PdAu5Cu8 (Cmmm) | PBEsol (remark: doubtful: it relaxed to a cell whose proportions differ from the given one's by over 8%) | computed band gap Eg 0.0 eV
PdIn2 (I4/mcm), (100) surface, 13.1 Å film | HSE06 | computed band gap Eg 0.0 eV
ZrAg2In (Fm-3m) | r2SCAN | computed band gap Eg 0.0 eV
HgTeSe2 (C2/m), two-dimensional crystal, 1 layer | HSEsol | computed band gap Eg 2.2 eV
MgSc2In (Pmmm) | HSE06 | computed band gap Eg 0.0 eV
HfIn2, (001)-cut slab, about 13 Å thick, with Zn for the outermost In | rev-vdW-DF2 | computed band gap Eg 0.0 eV
Bi6Sb4SeS (C2/m) | HSE06 | computed band gap Eg 0.0 eV
YRe4Si2 (P42/mnm), (001)-oriented surface, 10.3 Å film | r2SCAN | computed band gap Eg 0.0 eV
PdSnS (Pca21) | HISS | computed band gap Eg 0.4 eV
Zr3Co2Au (P4/mmm) | HSE12s | computed band gap Eg 0.0 eV
Cd4AlGa3Bi4Te4 (R3m) | HSE06 | computed band gap Eg 0.0 eV
Mo3Co3Al2 (R32), (10-10)-oriented surface, 4.0 Å film | r2SCAN | computed band gap Eg 0.0 eV